Ti<sub>2</sub>C (P-3m1) / WC / density of states within about 0.2 eV of the Fermi level: 0.797 states/eV per atom / mean Fermi velocity: 2.391 10⁵ m/s
Y<sub>4</sub>MgAg (P4/mmm) / DFT-r2SCAN / energy of formation: -0.12 eV per atom
eta-AuSn<sub>4</sub> (Ccce), +1.6% axial strain along [100] at fixed cross-section / DFT-r2SCAN / lowest optical phonon at the zone centre (negative if imaginary): 30.30 cm⁻¹
TiHfTaGe<sub>6</sub> (P2), at a pressure of 1.5 GPa / DFT-HSE06 / density of states within about 0.2 eV of the Fermi level: 0.237 states/eV per atom
cubic perovskite BaMoO3 (Pm-3m), -1% uniaxial strain along [001] / DFT-HSE06 / calculated band gap: 0.00 eV
W<sub>8</sub>Hg (I4/mmm), uniaxially strained by +1.2% along [001] / DFT-HSE06 / density of states within about 0.2 eV of the Fermi level: 0.560 states/eV per atom / energy relative to the unstrained cell: 2.484 meV/atom / uniaxial stress, positive in tension: 4.109 GPa
Ta<sub>2</sub>NbGe<sub>6</sub> (C222) / r2SCAN+rVV10 / volume: 16.1 Å³ per atom
Sr<sub>2</sub>Ca<sub>4</sub>TeSe<sub>5</sub> (C2), strained +1.12% in shear between [100] and [010] / DFT-HSE06 / calculated smallest direct gap: 3.385 eV / energy relative to the unstrained cell: 0.335 meV/atom / shear stress: 0.333 GPa
NiNaCl3 (R-3, #148) / DFT-r2SCAN (remark: doubtful) / hole mass (harmonic mean over directions): 3.558 m_e
K2LiAs (R3m) / HSEsol (remark: doubtful) / hole mass (harmonic mean over directions): 0.444 m_e
ordered In<sub>0.5</sub>Al<sub>0.25</sub>Ga<sub>0.25</sub>S<sub>0.5</sub>Te<sub>0.5</sub> (Pm) / DFT-PBEsol / density: 5.303 g/cm³ / mean distance to the nearest neighbour: 2.547 Å / lattice constant a: 4.635 Å / lattice constant b: 4.059 Å / lattice constant c: 10.75 Å / β of the conventional cell: 90.96 °
MoN<sub>2</sub> (P-6m2) / MS1 / calculated band gap: 0.96 eV
Be<sub>4</sub>Te<sub>3</sub>O (P-43m) / DFT-HSE06 / calculated band gap: 0.56 eV
CdZn3Se2Te2 (Cm), +3.6% biaxial strain in the (001) plane, other dimensions held / DFT-PBEsol (remark: without LO-TO splitting) / top optical phonon: 184 cm⁻¹
ZrV<sub>2</sub>S<sub>4</sub>Se<sub>2</sub> (P-3m1), ε<sub>biax</sub> = -0.75% in the (0001) plane / rVV10 / density of states within about 0.2 eV of the Fermi level: 0.416 states/eV per atom / spin polarisation near the Fermi level: 75.40 % / largest spin moment on one atom: 1.092 μB / energy relative to the unstrained cell: 0.932 meV/atom / mean in-plane stress, positive in tension: -1.041 GPa
ZrWSi (Ima2) / DFT-HSE06 / density of states within about 0.2 eV of the Fermi level: 0.381 states/eV per atom
CsK<sub>2</sub>Ag<sub>3</sub>Sb<sub>2</sub> (R-3m) / DD-RSH-CAM / calculated band gap: 1.87 eV
ordered KSe<sub>0.75</sub>S<sub>0.25</sub> (P3m1) / rev-vdW-DF2 / mean electron mass: 0.48 electron masses
Ti2Ru6B (Fm-3m) / DFT-HSE06 / bulk modulus: 283 GPa
In3Al4P7 (R3m), +3.6% uniaxial strain along [1-100] / GFN1-xTB (tight binding) / volume: 23.9 Å³ per atom
CoAgTe<sub>4</sub> (P2/m) / HISS / density of states within about 0.2 eV of the Fermi level: 0.252 states/eV per atom
CuIrS2 (P21/m) / DFT (LDA) / volume: 17.5 Å³ per atom
Ca2MgSbAs (Cmc21) / DFT-r2SCAN / volume: 27.2 Å³ per atom
TaZr<sub>2</sub>MoP<sub>4</sub> (Pmm2) / DFT-PBEsol / elastic Debye temperature: 463.3 K
NbPtPd4 (P2/m) / DFT (LDA) / density of states within about 0.4 eV of the Fermi level: 0.718 states/eV per atom
LaCuIn<sub>3</sub> (I4mm) / PET-MAD-S 1.6 (machine-learned potential) / shear modulus (Hill average): 35.10 GPa / Young's modulus (Hill average): 90.87 GPa / elastic constant C11: 121.5 GPa / elastic constant C12: 33.83 GPa / elastic constant C13: 61.57 GPa / elastic constant C33: 107.7 GPa
InB4N5 (I-4m2) / SevenNet-l3i5 (machine-learned potential) / energy of formation: -0.63 eV per atom
PdNi<sub>2</sub>Al (P4/mmm), uniaxially strained by -1% along [001] / PET-OMat-S (machine-learned potential) / volume: 12.5 Å³ per atom
ordered KAuSe<sub>0.5</sub>S<sub>1.5</sub> (Amm2) / DFT-HSE06 (remark: doubtful: it includes the strain energy of another functional's geometry) / energy of mixing from KAuSe2 and KAuS2 in the P4/mbm structure: 4.546 meV/atom
NaAgFeBr<sub>4</sub> (P2/m) / HISS / volume: 28.1 Å³ per atom
ordered FeCo<sub>2</sub>Al<sub>0.5</sub>Ga<sub>0.5</sub>C (I4/mmm) / DFT-HSE06 (remark: doubtful) / energy of formation: -0.02 eV per atom
PdPt<sub>3</sub>Ag (C2/c) / EAM (force field) / shear modulus (Hill average): 62.41 GPa / Young's modulus (Hill average): 172.7 GPa / Poisson's ratio (Hill average): 0.383 / longitudinal speed of sound in a polycrystal: 4.313 km/s / transverse speed of sound in a polycrystal: 1.876 km/s / elastic Debye temperature: 255.9 K